SrSiTaVO8 [P3]; PET-OMat-S (machine-learned potential); min. optical phonon freq. at Γ (imag. as negative) -40.27 1/cm
monoclinic HgSn2Cd2Te5 [Cm]; PET-OMAD-S (machine-learned potential); min. optical phonon freq. at Γ (imag. as negative) 27.86 1/cm
monoclinic Ag3Pd8 [C2/m]; SevenNet-0 (machine-learned potential); min. optical phonon freq. at Γ (imag. as negative) 45.61 1/cm
rhombohedral SrBaSbBr [R3m]; rev-vdW-DF2; min. optical phonon freq. at Γ (imag. as negative) 60.62 1/cm
rhombohedral FeCsF6 [R-3]; PBEsol; min. optical phonon freq. at Γ (imag. as negative) 19.84 1/cm
monoclinic InZr2Se4 [P2/m]; MACE-MPA-0 (machine-learned potential); min. optical phonon freq. at Γ (imag. as negative) 31.23 1/cm
rhombohedral Zn4HgCd3Te8 [R3m]; PET-OMat-S (machine-learned potential); min. optical phonon freq. at Γ (imag. as negative) 15.40 1/cm
tetragonal Al4Ni2PtCo [I4mm]; PET-OMat-S (machine-learned potential); min. optical phonon freq. at Γ (imag. as negative) 106.1 1/cm
orthorhombic AlGa2NiPd2Ti3 [Amm2]; SevenNet-0 (machine-learned potential) (remark: doubtful: it relaxed to a cell whose proportions differ from the given one's by over 8%); min. optical phonon freq. at Γ (imag. as negative) 74.03 1/cm
hexagonal Ag3Pt [P6_3/mmc], starting from the Cmcm structure; PET-OMAD-S (machine-learned potential); min. optical phonon freq. at Γ (imag. as negative) -75.53 1/cm
rhombohedral Y2TeS [R-3m]; HSE06; min. optical phonon freq. at Γ (imag. as negative) 120.0 1/cm
rhombohedral SnBi2CaO6 [R3]; SevenNet-l3i5 (machine-learned potential); min. optical phonon freq. at Γ (imag. as negative) 75.63 1/cm
AlHf2C MAX phase; HSE06; min. optical phonon freq. at Γ (imag. as negative) 54.30 1/cm
tetragonal Al3CoRu2 [P4/mmm]; MACE-MPA-0 (machine-learned potential); min. optical phonon freq. at Γ (imag. as negative) 119.4 1/cm
monoclinic CCl3F3Si [C2/m], under 2 GPa; HSE06+D3; min. optical phonon freq. at Γ (imag. as negative) 18.74 1/cm
monoclinic Cu5NiMo [Cm]; PET-OMat-S (machine-learned potential); min. optical phonon freq. at Γ (imag. as negative) 93.10 1/cm